Within harmonic transition-state theory on optB88-vdW//rev-vdW-DF2, the reaction CH3NC(CH3)NC* + O* → CH2NC(CH3)NC* + OH* on Ni(111) (remark: the same calculation in rev-vdW-DF2 missed its lab check on barriers) is found to have a log10 of the forward rate constant in s⁻¹ (200 °C, per site at unit coverages) of 0.4, a log10 of the forward rate constant in s⁻¹ (300 °C, per site at unit coverages) of 2.4, a log10 of the forward rate constant in s⁻¹ (400 °C, per site at unit coverages) of 3.9 and a log10 of the backward rate constant in s⁻¹ (300 °C, per site at unit coverages) of 5.0.